Compound  System  Theory  Remark  Lower limit of log10 of the uptake rate on oxidised Mo over that on SiO2 (150 °C)  Upper limit of log10 of the uptake rate on oxidised Mo over that on SiO2 (150 °C)
natively oxidised molybdenum (modelled by amorphous MoO$_{3}$ with 4.1 OH per square nanometre) against amorphous SiO$_{2}$ with 4.1 OH per square nanometre  initial uptake of bis(2,4-dimethylpentadienyl)ruthenium with no inhibitor, precursor at 10 Pa  transition-state theory on HSE06-D3(BJ)//r2SCAN+rVV10 (no better than guessing on published processes)  r2SCAN+rVV10 missed its lab check on sticking probabilities; first steps on ideal surfaces, not a film's selectivity; one patch of a glass that a learned potential made; the limits are for a further step that takes 1 s or no time; the slab has a lower form; this approach missed its lab check on selectivity; uptake on SiO2 is rough; uptake on oxidised Mo is rough  -14.1  -5.1